[GGA-PBE] (10-10) Fe2Si surface in P-3m1, 10.2 Å film: net magnetic moment μ = 1.02 Bohr magnetons per atom
[r²SCAN] (010) Al3InN4 surface in Cm, 8.0 Å film: theoretical bandgap energy = 1.96 eV
[GGA-PBEsol] InAs, (110) surface slab, about 11 Å thick, with N for the outermost As: average nearest-neighbour interatomic distance = 2.371 Å, vertical height h between the lowest and highest atoms = 7.341 Å, nearest-neighbor distance between a substituted site and the rest of the film = 2.130 Å
[r²SCAN] tetragonal BaFe2As2 (remark: doubtful): density of states N(E) averaged over approximately E_F ± 0.2 eV = 0.612 states/eV per atom
[PET-MAD-S 1.6 (machine-learned potential)] HgSnNP in P3m1, (11-20) surface, 5.9 Å film: specific surface energy = 0.55 J/m^2
[EAM (force field)] (11-20) PdFe surface in R-3m, 5.4 Å film: specific surface energy = 1.82 J/m^2
[GGA-PBEsol] HfTaSe2Te2 in Pm, sheet, 2 layers: density of states N(E) averaged over approximately E_F ± 0.2 eV = 0.478 states/eV per atom
[LDA] (0001) Cs surface in P63/mmc, 17.6 Å film: density of states N(E) averaged over approximately E_F ± 0.2 eV = 1.084 states/eV per atom